{"formula": "HfMo₂O₁₀Zr", "sg": "#2", "xc": "DFT-HSE06", "formation energy per atom [eV per atom]": -2.6}
{"formula": "HgMgP₄Sn₂", "sg": "#82", "xc": "PBEsol+D3", "formation energy per atom [eV per atom]": -0.2}
{"formula": "PdPt₃S₈", "sg": "#166", "xc": "rMS-RPBEl", "remark": "doubtful: it includes the strain energy of another functional's geometry", "formation energy per atom [eV per atom]": -0.2}
{"formula": "GeHf4C4Sn", "sg": "I-4", "xc": "DFT-HSE06", "remark": "doubtful: it includes the strain energy of another functional's geometry", "formation energy per atom [eV per atom]": 0.0}
{"formula": "Nb₂Pt", "sg": "#129", "xc": "SevenNet-l3i5 (machine-learned potential)", "formation energy per atom [eV per atom]": -0.4}
{"formula": "CdTeO₄ (cadmium tellurate)", "sg": "#31", "xc": "DFT-r2SCAN", "remark": "doubtful: it includes the strain energy of another functional's geometry", "formation energy per atom [eV per atom]": -1.0}
{"formula": "CSe₂ (carbon diselenide)", "sg": "#205", "xc": "DFT (LDA)", "remark": "doubtful: it includes the strain energy of another functional's geometry", "formation energy per atom [eV per atom]": 0.9}
{"formula": "Cl₆MgSn", "sg": "#149", "xc": "WC", "formation energy per atom [eV per atom]": -1.3}